Task: estimate the GGA-PBE result for PbSi2Ge3 (C222).
Answer: mean atomic volume 25.1 Å^3/atom